Simulation summary

tetragonal YTi4Rh5 intermetallic (No. 123) | DFT-r2SCAN | interband ε2 (0.5 eV) 65 | interband ε2 (0.75 eV) 59 | interband ε2 (1 eV) 33 | interband ε2 (1.25 eV) 22 | interband ε2 (1.5 eV) 21 | interband ε2 (2 eV) 16
orthorhombic zirconium palladium carbide (Zr6PdC4) (No. 63) | DFT-r2SCAN | interband ε2 (0.5 eV) 57 | interband ε2 (0.75 eV) 46 | interband ε2 (1 eV) 37 | interband ε2 (1.25 eV) 26 | interband ε2 (1.5 eV) 18 | interband ε2 (2 eV) 13
tetragonal yttrium copper arsenide (YCuAs2) (No. 139) | DFT-r2SCAN | interband ε2 (0.5 eV) 14 | interband ε2 (0.75 eV) 18 | interband ε2 (1 eV) 13 | interband ε2 (1.25 eV) 10 | interband ε2 (1.5 eV) 13 | interband ε2 (2 eV) 13
tetragonal In2SnBi intermetallic (No. 99) | r2SCAN+rVV10 | interband ε2 (3 eV) 7.8 | interband ε2 (5 eV) 1.6
monoclinic Au2GeP2 (No. 12) | DFT-r2SCAN | interband ε2 (0.5 eV) 30 | interband ε2 (0.75 eV) 23 | interband ε2 (1 eV) 13 | interband ε2 (1.25 eV) 11 | interband ε2 (1.5 eV) 13 | interband ε2 (2 eV) 15
La2Ir3Pd2B4 (Fmmm) | DFT-r2SCAN | interband ε2 (0.5 eV) 55 | interband ε2 (0.75 eV) 28 | interband ε2 (1 eV) 24 | interband ε2 (1.25 eV) 18 | interband ε2 (1.5 eV) 19 | interband ε2 (2 eV) 15
Ca3ZnAl3 (C2/m) | DFT-r2SCAN | interband ε2 (3 eV) 8.5 | interband ε2 (5 eV) 4.7
Y3Pt8Au (R3m) | DFT-r2SCAN | interband ε2 (3 eV) 15 | interband ε2 (5 eV) 6.7
cubic Sc2Rh intermetallic (No. 227) | DFT-r2SCAN | interband ε2 (0.5 eV) 66 | interband ε2 (0.75 eV) 53 | interband ε2 (1 eV) 52 | interband ε2 (1.25 eV) 29 | interband ε2 (1.5 eV) 25 | interband ε2 (2 eV) 23
Ba3Pt8Au (R3m) | DFT-r2SCAN | interband ε2 (0.5 eV) 38 | interband ε2 (0.75 eV) 29 | interband ε2 (1 eV) 19 | interband ε2 (1.25 eV) 19 | interband ε2 (1.5 eV) 18 | interband ε2 (2 eV) 24
Sr2Cu2In (C2/c) | DFT-r2SCAN | interband ε2 (3 eV) 5.4 | interband ε2 (5 eV) 4.2
hexagonal strontium rhodium germanide (SrRh6Ge4) (No. 187) | DFT-r2SCAN | interband ε2 (0.5 eV) 36 | interband ε2 (0.75 eV) 45 | interband ε2 (1 eV) 38 | interband ε2 (1.25 eV) 28 | interband ε2 (1.5 eV) 27 | interband ε2 (2 eV) 23